DFT results

We ran RPBE on rescaled rev-vdW-DF2 geometries on Ag-doped Ru(0001) (one substitutional dopant, site 4.2 Å below the surface) (remark: the same calculation in rev-vdW-DF2 missed its lab check on pure metals) and found that its reaction energy ΔE for host + Ag(s) → Ag-substituted host + Ru(s) is 1.74 eV.
We ran r2SCAN+rVV10 on N-covered Al(110) at a coverage of 17.8 N atoms/nm², starting from the clean surface (0.90 nm² cell) (remark: a rebuilt layer, which a real surface needn't reach; from a provisional projection) and found that its ICOHP_avg,before of retained Al–Al back bonds for surface Al that ends up bonded to 3 added N is -1.86 eV and its average back-bond ICOHP to Al after surface modification (unbroken bonds, surface Al with 3 added N) is -0.94 eV.
When the point defect N_Si in β-Si3N4 (charge +2, spin 1/2, about Cs symmetry, nucleus: Si with 4 N at 1.72 to 1.73 Å, 1.72 Å from the atom with the most spin, the lower in isotropic coupling's size of 2 such) is calculated with r2SCAN on HSE06 geometries (remark: the isotropic part lacks core polarization), the A_iso(²⁹Si) is 30.9 MHz and the ²⁹Si dipolar hyperfine coupling T (A∥ = a_iso + 2T) is 0.69 MHz.
When Pb-doped polar orthorhombic Hf0.5Zr0.5O2 (Pca2₁) with Pb on 9.38% of cation sites and charge-compensating vacancies on 4.69% of O sites (stress-free, one quasi-random Zr15Hf14Pb3O61 cell, single domain, axis 1 the long one and 3 along the polarization as counted from fluorite) is calculated with DFT-LDA (remark: not checked against measurements), the elastic stiffness constant C11 is 336 GPa, the elastic stiffness constant C22 is 297 GPa, the elastic stiffness constant C33 is 312 GPa, the elastic stiffness constant C23 is 95 GPa, the elastic stiffness constant C13 is 105 GPa and the elastic stiffness constant C12 is 124 GPa.
We ran a collision-limit estimate on r2SCAN-D4//PBE0-D3(BJ) on the gas-phase reaction [Lu(NH2)3]2 → 2 Lu(NH2)3 (remark: not checked against measurements) and found that its log10 of an upper bound on the high-pressure rate constant in s⁻¹ at 200 °C is -10.4, its log10 of an upper bound on the high-pressure rate constant in s⁻¹ at 300 °C is -5.1 and its log10 of an upper bound on the high-pressure rate constant in s⁻¹ at 400 °C is -1.3.
We ran DFT (PBEsol) on nitrogen-doped polar orthorhombic ZrO2 (space group Pca2_1), N on 3.12% of anion sites, compensating V_O on 1.56% of O sites ((001) film at +2% biaxial strain, Zr32O61N2 cell) (remark: not checked against measurements) and found that its orientationally averaged static dielectric constant, clamped cell is 28.7, its static relative permittivity εr along the film normal at constant strain is 29.8, its mean high-frequency relative permittivity is 5.60, its static dielectric constant along the long a axis at fixed strain is 24.3, its static dielectric constant along b at fixed strain is 32.1 and its εc at fixed strain (static, polar axis) is 29.8.
We ran LAK on r2SCAN geometries on InAs:S (F-43m, N_S = 6.6×10²⁰ cm⁻³, 3.7% of As sites) (periodic array of neutral dopants, at the undoped r2SCAN+rVV10 lattice, no spin-orbit coupling) (remark: not checked against measurements) and found that its Fermi velocity relative to that of the undoped band, corrected for supercell zone folding is 0.97, its Fermi-surface spectral weight of the unfolded band is 89 %, its S contribution to the band at the Fermi level is 2.7 % and its wavefunction weight of the undoped band on the replaced atom at kF is 1.4 %.
When Pd on Sc's site in Al3Sc (Pm-3m) (rich limits set by the pure elements or spontaneous vacancies, ignoring other compounds) is calculated with RPBE on r2SCAN geometries (remark: not checked against measurements), the defect formation energy of dissolved Pd, Al-rich chemical potentials, bulk Pd reference is -0.74 eV and the defect formation energy of dissolved Pd, Sc-rich chemical potentials, bulk Pd reference is 1.00 eV.
We ran r2SCAN meta-GGA on an In atom (with a share of the trapped electrons; neighbours O at 2.17, 2.23, 2.35 and 2.37 Å; nearest metal Ga at 2.71 Å; 1.99 Å from the defect) at an O vacancy (charge 0; the missing O was bonded to 1 In and 2 Ga; nearest metals Ga at 1.7 Å, In at 2.0 Å, Ga at 2.1 Å, Ga at 3.0 Å and Zn at 3.3 Å) in amorphous InGaZnO4 (cooled at 270 K/ps) (remark: a learned potential made the glass) and found that its excess s-electron population in the atomic sphere over that of the same atom in the absence of the defect is 0.14.
We ran HSE06 hybrid DFT on one H2O molecule incorporated in a-Ga2O3 (intact or as two OH groups) (at a site beside a void where it rests at charge 0 as two hydroxyls, with O bonded to Ga at 1.92 Å, Ga at 1.94 Å, and O bonded to Ga at 1.88 Å, Ga at 1.95 Å, Fermi level at the conduction band minimum, against water vapour) (remark: a learned potential made the glass; not checked against measurements, and a related check on crystals missed; without dispersion; one site in one model) and found that its energy required to form the defect in charge state 0 is -0.25 eV.
We ran r2SCAN+rVV10 on a substrate-free ZrO2 film 4 cation layers thick, cut parallel to the (110) plane of the tetragonal P42/nmc crystal (indexed on a 3.6 × 3.6 × 5.2 Å cell, with 2 × (O replaced by 2 F) on each face per 26 Å² cell) (remark: not checked against measurements; the film left that phase as it relaxed, and what it became depends on the search) and found that its surface excess energy per unit area, averaged over the top and bottom surfaces and referenced to the crystal and free HF and H2O at 0 K is -1.457 J/m2, its formation energy relative to bulk monoclinic P21/c and gas-phase HF and H2O at 0 K is -540.7 meV per cation and its abs(E_vac(top face) − E_vac(bottom face)) is 0.00 eV.
We ran HSE06 ΔSCF on a Si atom (bonded to 3 Si at 2.37 to 2.53 Å; 2.0 Å from the defect's centre; 3.0 Å into the Si from the interface) at a Si vacancy (charge 0; 4.8 Å into the Si from the interface) in a stack of SiO2 on Si(110) (remark: atoms' shifts narrowly missed their lab check; one small model of the interface; the frozen core made Si's shifts 12% too large in test molecules) and found that its Si 2p BE shift vs. the same atom without the defect is 0.26 eV.
When Ag on In's site in bixbyite In2O3 (Ia-3) (C2-symmetric In site, neutral, 1e20 defects/cm³) is calculated with HSE06 (partly with r2SCAN force constants) + T-matrix and Boltzmann transport (remark: the same calculation in r2SCAN missed its lab check; the change in the bonds probably reaches beyond the atoms calculated), the phonon thermal conductivity at 200 K is 20.3 W/m-K, the phonon thermal conductivity at 400 K is 8.94 W/m-K and the phonon thermal conductivity at 600 K is 6.05 W/m-K.
We ran r2SCAN with HSE06 band edges on W on Al's site in YAl3N4 (Cm) (an ordered alloy, on the 2a site with 4 N neighbours at a mean 1.96 Å) (remark: spin-orbit coupling matters here, and is left out; less sure for a partly filled d or f shell; the host's gap may be too narrow) and found that its (+2/+1) double donor level above the valence band is 2.63 eV and its (+2/+1) double donor level below the conduction band is 1.08 eV.
When H2F3⁻-induced splitting of Si(OSiH3)2F-OSiH3 (SiO2 model cluster) at its Si–O bond under aqueous conditions (3 further explicit waters, etchant at 1 mol/L, associative path) is calculated with ωB97M-V/SMD//B3LYP-D4 (remark: this method missed its lab check), the gas-phase ΔEel part of the activation Gibbs energy at 25 °C is -52.3 kJ/mol, the continuum solvation contribution to the Gibbs energy of activation at 25 °C is 27.8 kJ/mol, the ΔZPVE term in ΔG‡ (25 °C) is 10.0 kJ/mol, the thermal enthalpy component of the free energy barrier at 25 °C is -0.9 kJ/mol and the entropy term (-TΔS) of the free energy barrier at 25 °C is 60.6 kJ/mol.
When δ′-NbN (P63/mmc) (r2SCAN structure) is calculated with LAK, the specific Sharvin conductance, (0001) plane is 0.302 ×10¹⁵ S/m², the specific Sharvin conductance, (10-10) plane is 0.242 ×10¹⁵ S/m², the specific Sharvin conductance, (11-20) plane is 0.248 ×10¹⁵ S/m² and the specific Sharvin conductance, (10-11) plane is 0.262 ×10¹⁵ S/m².